Computed values

[LDA] rutile TiO2 with 2 Ti replaced by La and 1 oxygen vacancy in a supercell of 8 formula units, minimum-energy arrangement among those tried, (110) film, biaxial in-plane strain = 0%, P1, ideal rutile coordinate system with a ≤ b (remark: not checked against measurements; the rutile cell is partly reconstructed; for one orientation of the dopants): lattice constant a = 4.974 Å, lattice constant b = 5.042 Å, lattice constant c = 3.060 Å, volume per formula unit = 37.31 Å³, largest deviation of a cell angle from 90° = 12.3 degrees
[binary-encounter-Bethe (BEB) theory on Hartree-Fock orbitals with an ωB97M-V threshold] gaseous HCOCl, name: formyl chloride (remark: not checked against measurements): electron-impact ionization rate coefficient (Maxwellian electrons, kT = 2 eV) = 6.7e-17 m³/s, electron-impact ionization rate coefficient (Maxwellian electrons, kT = 3 eV) = 7.3e-16 m³/s, electron-impact ionization rate coefficient (Maxwellian electrons, kT = 5 eV) = 5.9e-15 m³/s, electron-impact ionization rate coefficient (Maxwellian electrons, kT = 10 eV) = 3.6e-14 m³/s
[r2SCAN+rVV10] wz-Al0.67Sc0.33N with a cation-site Lu concentration of 4.17%, zero stress, single Al30Sc16Lu2N48 SQS, monodomain state (remark: not checked against measurements): piezoelectric constant e33 = 2.64 C/m², piezoelectric constant e31 = -0.76 C/m², piezoelectric constant e15 = -0.23 C/m², piezoelectric constant e31,f of a clamped film = -2.59 C/m²
[LAK on r2SCAN geometries] amorphous InGaZnO4 (cooled at 3 K/ps), O atom (bonded to 1 Ga and 2 Zn; 2.95 Å from the defect) at an O vacancy holding one H (charge +1; as H on metal; the missing O was bonded to 3 In; nearest metals In at 2.1 Å, In at 2.1 Å, In at 2.2 Å, Zn at 2.9 Å and Ga at 3.4 Å) (remark: such values missed their lab check; a learned potential made the glass): quadrupole coupling C_Q of ¹⁷O = 4.43 MHz
[r2SCAN] N dangling bond (backed by two Si) near the interface of nitrided SiO2 on Si0.75Ge0.25(110) strained to Si, 0.3 Å into the amorphous SiO2 from interface 2, total charge +1, reaction: N-H + H in a bond of the channel → bare N + H2 (remark: one path at one site in one model; not checked against measurements): reaction energy (final less initial state) = 0.44 eV
[ωB97M(2)//PBE0-D3(BJ)] the gas-phase reaction NbH3Cp2 → NbH3Cp + Cp (remark: not checked against measurements): reaction enthalpy at 298 K = 496.5 kJ/mol
[HSE06 ΔSCF on r2SCAN+rVV10 geometries] amorphous SiO2 with 4.1 OH per nm², C atom (in C11H24HfN3; bonded to 3 H and N; one of 6 alike) of reacted HfCp(NMe2)3 (turned into C11H24HfN3 (with H from the slab, on O)), coverage 0.69 per nm² (remark: not checked against measurements; one small patch, and a learned potential made the glass; the surface is metastable, as it has a lower form; other products may be lower): core-level C 1s binding-energy shift (relative to C bonded to 3 H and N in gaseous HfCp(NMe2)3) = -0.33 eV
[r2SCAN+rVV10] phenol adsorbed on bare Ir(111), coverage 0.98 per nm², intact: net Bader charge on the adsorbate = -0.10 e, work function change on adsorption = -1.17 eV
[rev-vdW-DF2] *SiClN(C(CH3)(NCH3))(CH3) → *SiN(C(CH3)(NCH3))(CH3) + *Cl on δ-Ni2Si(100) (Ni-term., b < a < c) (remark: this method missed its lab check; the surface itself rearranges): activation barrier from the adsorbed reactant = 0.23 eV
[r2SCAN] diamond cubic Si (space group Fd-3m), Ga on Si's site next to a vacancy of Si, in the lowest form on its migration path (remark: this method missed its lab check): relaxation volume (charge 0) = -7.1 Å³
[CCSD(T)//ωB97X-D3(BJ)] dissociative electron capture by gaseous RuCl3(NH2) to form the RuCl3⁻ anion and neutral NH2 (remark: not checked against measurements; some of this molecule's thresholds have a large triples correction): thermochemical threshold energy at 0 K = -1.28 eV
[rev-vdW-DF2] surface dissociation of SiH* to H* + Si* on Rh(211) precovered by silicon (20.6 atoms nm⁻²), lateral cell area: 1.07 nm² (remark: this method missed its lab check on clean surfaces' barriers; the layer has a lower arrangement that the search missed; the barrier may be too high, as the path starts above the reactants' lowest state; counts from the reactant's rearranged layer; the top may be too high, as its layer is in a higher form than the reactant's; a lower path, on which other bonds change too, may exist): energy of the transition state less that on the clean surface, both relative to the gas = 3.41 eV
[PBEsol] Ruddlesden-Popper Sr3Zr2O7, (001) film at -2% biaxial strain, space group Cmc21 (remark: not checked against measurements): lowest zone-center optical phonon (24-atom cell, no LO-TO splitting) = 78 cm-1, highest zone-center optical phonon (24-atom cell, no LO-TO splitting) = 795 cm-1
[ωB97X-D3(BJ)] gas-phase reaction Ru(C2H5)Cp(CO) + Si(OH)(CH3)(OSiH3)2 → RuH(OSi(CH3)(OSiH3)2)(C2H5)Cp(CO), second reactant: a molecular model of a silanol beside a methyl; surface modeled: a low-k organosilicate (remark: a species has a lower, rearranged form): reaction entropy at 298 K and 1 bar = -219.6 J/(mol K), zero-point contribution to the reaction enthalpy = 6.7 kJ/mol
[dielectric-dependent range-separated hybrid r2SCAN] H_ad–Nb_Mo complex, free-standing 2H-phase MoS2 single layer: most stable charge with Fermi level in mid gap = 0.00 e, highest stable charge = 1 e, lowest stable charge = -1 e
[RPBE on rescaled r2SCAN geometries] Cu (space group Fm-3m), In-Pd pair (In on Cu's site and Pd on Cu's site), 108-site supercell, 2.63 Å apart, on lattice sites 2.53 Å apart, sharing 4 host neighbours (remark: the same calculation in r2SCAN missed its lab check on indium's pairs in Cu and Ag): binding energy (positive if they attract) = 0.101 eV
[r2SCAN on r2SCAN+rVV10 geometries] a-HfO2 with OH coverage of 6.7 nm⁻², surface O atom (bonded to 2 H and Hf; donating an H bond to O; 1.2 Å below the adsorbate-free surface's top heavy atom) beside intact adsorbed HF, 0.84 nm⁻² coverage (remark: one small patch, and a learned potential made the glass; partly dissociated, with a bond stretched by over 18%; at best metastable, as a reacted form is lower): Bader charge of O (ground state) = -1.36 e, Bader charge of O (with the core hole, counting its charge) = -0.81 e
[r2SCAN+rVV10//rev-vdW-DF2] Ru(acac)3 adsorbed on Ru(0001) precovered with 5.0 O per nm², 1.59 nm² cell, acac: acetylacetonate (remark: the same calculation in rev-vdW-DF2 missed its lab check on clean surfaces): adsorption energy (negative if bound) = -3.40 eV, change in adsorption energy from the clean surface (positive if weaker) = 0.40 eV
[transition-state theory on PBEsol with r2SCAN+rVV10's prefactor] a single Mo adatom at a close-packed step, with W in every second site of its edge, of Mo(110) (remark: the same calculation in r2SCAN+rVV10 missed its lab check on barriers; the added element's arrangement is assumed): rate per path of hopping on the terrace (25 °C) = 5.4 s⁻¹, rate per path of hopping on the terrace (100 °C) = 1100 s⁻¹, rate per path of hopping on the terrace (250 °C) = 510000 s⁻¹, rate per path of hopping on the terrace (400 °C) = 1.5e+07 s⁻¹
[r2SCAN+rVV10] orthorhombic (Pca2_1) HfO2(111) ferroelectric capacitor with N-terminated MoN(0001) electrodes at zero bias, single-domain film of 6 cation layers, sharp interfaces, MoN (NiAs structure) strained to the film lattice, P relative to cubic fluorite (remark: not checked against measurements): mean out-of-plane polar cation-anion offset in the bulk = 0.17 Å
[ωB97M-V/SMD//B3LYP-D4] breaking of the Si–C bond in Si(CH2SiH3)F2-CH2SiH3 (model cluster for SiC or SiCO) by aqueous HF, 3 additional explicit water molecules, 1 M etchant, associative mechanism (remark: this method missed its lab check; the change with temperature is unreliable): Gibbs energy barrier at 80 °C (largest rise from the reactants or any minimum reached first) = 167.0 kJ/mol, log10 of the Eyring rate per bond in s⁻¹ (80 °C, 1 mol/L of etchant) = -11.8
[RPBE//rev-vdW-DF2] cyclo[CCHCHCHCH] adsorbed on Al/Sc-terminated Al3Sc(111) precovered with 13.8 Al per nm², lateral cell area: 1.16 nm² (remark: the same calculation in rev-vdW-DF2 missed its lab check on clean surfaces): formation energy (against CH4(g) and H2(g)) = 6.96 eV, change in adsorption energy from the clean surface (positive if weaker) = 0.51 eV
[transition-state theory on rev-vdW-DF2//r2SCAN+rVV10] amorphous Si3N4 with 4.3 NH2 and 4.3 NH per nm², reaction N-H* + Ru(tmm)(CO)3 → N-Ru(CO)3(tmm·H)* (Ru(tmm)(CO)3 = tricarbonyl(trimethylenemethane)ruthenium) at a full inhibitor layer of benzoic acid (bound by PhCOOH + NH2* → C7H5O2* + NH3; 4.3 per nm²), less one molecule per cell,, 1.16 nm² cell, gas at 10 Pa (remark: not checked against measurements; from a constrained structure, not a true saddle; its edge-sharing tetrahedra may be unusually reactive; one patch of a glass that a learned potential made; the slab has a lower form; the true top may be higher; with estimated vibrations): log10 of the rate constant of the reaction from the adsorbed state in s⁻¹ (250 °C) = -14.7
[HSE06 on r2SCAN geometries] As1 B1 (space group F-43m), 30° Shockley partial dislocation, Burgers vector 1/6⟨112⟩, line along ⟨110⟩, glide plane (111), core structure: shuffle set, without the glide set's core column, dipole array with cores 16 Å apart (remark: not checked against measurements): line energy (core, elastic and stacking fault parts, mean of the As and B cores) = 1.382 eV/Å
[r2SCAN+rVV10//rev-vdW-DF2] cleavage of hydrogen from surface-bound CHOH, with COH and H both staying adsorbed, on tetragonal MoSi2(112) terminated by silicon (remark: the same calculation in rev-vdW-DF2 missed its lab check; the surface itself rearranges): activation barrier from the adsorbed reactant = 1.23 eV
[LDA] B1-phase GaN with Hf occupying 12.5% of the cation sites and 4.17% of the cation sites vacant for charge compensation, stress-free, Ga40Hf6N48 SQS supercell, one configuration (remark: not checked against measurements): lattice constant a = 4.243 Å
[HSE06 on r2SCAN geometries] InP (space group F-43m), in shear on (001) along [110], other stresses relaxed (remark: the same calculation in r2SCAN missed its lab check): ideal shear strength (estimated at r2SCAN's peak strain) = 10.4 GPa
[r2SCAN with a full core hole] amorphous In-Ga-Zn oxide (In:Ga:Zn = 2:1:1), O atom (neighbours Ga at 1.83 Å (which has 4 O), Zn at 1.92 Å (4 O), In at 2.17 Å (5 O), In at 2.63 Å (6 O); 2.9 Å from the defect) at an O vacancy (charge +2; the missing O was bonded to 2 In and 1 Ga; nearest metals In at 2.3 Å, Ga at 2.4 Å, In at 2.4 Å, In at 2.7 Å and Ga at 3.5 Å), 1 eV broadening, energy scale calibrated to ZnO's measured peak (remark: not checked against measurements; a learned potential made the glass; includes a lasting rearrangement of the glass): peak cross-section of the O K-edge absorption (1st of 3 peaks) = 0.98 Mb, peak cross-section of the O K-edge absorption (2nd of 3 peaks) = 0.95 Mb, peak cross-section of the O K-edge absorption (3rd of 3 peaks) = 0.70 Mb
[HSE06] α-Al2O3, selenium substitutional on oxygen, net spin 1 μB at charge +3 and 0 μB at charge +2, in a metastable form at charge +3 and +2 (remark: one charge is never the lowest (negative U); such energies were too low in their lab check): vertical emission energy if radiative (electron capture at charge +3) = 3.30 eV, vertical photoionization energy (electron release from charge +2) = 7.54 eV, vertical emission energy if radiative (hole capture at charge +2) = 0.58 eV, vertical photoionization energy (hole release from charge +3) = 4.82 eV
[LC-ωPBE-D3(BJ)/SMD//B3LYP-D4] breaking of the Ge-Si bond in a cluster model of SiGe, Ge(GeH3)2(OH)-SiH3, on reaction with F⁻ in the aqueous phase, direct mechanism with no adduct intermediate, 3 additional explicit waters, etchant concentration 1 mol/L (remark: this method missed its lab check; ωB97M-V's barriers for Ge and SiGe are far above those from measured etch rates): Gibbs energy barrier at 25 °C (largest rise from the reactants or any minimum reached first) = 155.8 kJ/mol, log10 of the Eyring rate per bond in s⁻¹ (25 °C, 1 mol/L of etchant) = -14.5
[r2SCAN] amorphous In-Ga-Zn oxide (In:Ga:Zn = 1:3:2), In atom (with a share of the trapped electrons; neighbours O at 2.10, 2.13, 2.21 and 2.39 Å; nearest metal In at 2.90 Å; 1.77 Å from the defect) at an O vacancy holding one H (charge -1; as H on metal; the missing O was bonded to 2 In and 1 Ga; nearest metals In at 1.4 Å, In at 1.8 Å, Ga at 2.3 Å, Zn at 3.4 Å and Zn at 3.4 Å) (remark: not checked against measurements; a learned potential made the glass; metals trap two of the electrons, and in HSE06 such forms are almost never as stable as charge +1; without the cell's charged background, about 0.2 eV higher per unit of positive charge; with the core hole its sign may differ): initial-state In 1s binding-energy shift (relative to its element's mean in the defect-free film) = 0.23 eV, initial-state In 1s binding-energy shift (relative to the same atom without the defect) = 0.42 eV
[PBEsol ΔSCF on r2SCAN+rVV10 geometries] pristine RuAl (110) facet, N atom (bonded to 2 C and Al, and to Ru of the surface; one of 2 alike) of intact adsorbed Al(NMe2)3, 1.00 nm⁻² coverage (remark: not checked against measurements): core-level N 1s binding-energy shift (relative to N bonded to 2 C and Al in gaseous Al(NMe2)3, after adding the adsorbate-free surface's work function) = -0.03 eV